Al2CuNi [P4/mmm], (110) surface, film 4.1 angstroms in thickness / optB86b-vdW (remark: doubtful: it includes the strain energy of another functional's geometry) / surface energy: 1.54 J/m2
ReNbSi4 [C2/m], (100) surface, film 15.9 angstroms in thickness / DFT (PBEsol) (remark: doubtful: it includes the strain energy of another functional's geometry) / surface energy: 2.38 J/m2
HfZrO4 [I41/a], (110) surface, 5.4 Å film / WC (remark: doubtful: it includes the strain energy of another functional's geometry) / surface energy: 1.86 J/m2
alpha-lanthanum carbide, (001) surface, film 9.8 angstroms in thickness / DFT-LDA (remark: doubtful: it includes the strain energy of another functional's geometry) / surface energy: 1.09 J/m2
ordered Mg0.25Zn0.75O [P3m1], (11-20) surface, film 4.9 angstroms in thickness / vdW-DF (remark: doubtful: it includes the strain energy of another functional's geometry) / surface energy: 1.37 J/m2
NbTiZr2N4 [C2/m], (010) surface, film 4.7 angstroms in thickness / DFT (PBEsol) (remark: doubtful: it includes the strain energy of another functional's geometry) / surface energy: 2.98 J/m2
quartz-type germanium oxide, (0001) surface, film 9.5 angstroms in thickness / DFT (PBEsol) / surface energy: 0.65 J/m2
ordered Sn0.5Si0.5O2 [I-4], (100) surface, film 13.1 angstroms in thickness / r2SCAN meta-GGA / surface energy: 0.82 J/m2
Zn2Ba3As4 [C2/m], (010) surface, film 4.5 angstroms in thickness / PET-OMat-S+D3(BJ) (machine-learned potential) / surface energy: 0.72 J/m2
beta-NaFeO2-type magnesium silicon nitride, (100) surface, film 13.3 angstroms in thickness / PET-MAD-S 1.6 (machine-learned potential) / surface energy: 2.05 J/m2
Pb5S3Se2 [R-3m], (11-20) surface, 8.5 Å film / MACE-MPA-0 (machine-learned potential) / surface energy: 0.21 J/m2
AlSb [F-43m], (110) surface, 8.8 Å film / DFT-LDA (remark: doubtful: it includes the strain energy of another functional's geometry) / surface energy: 0.71 J/m2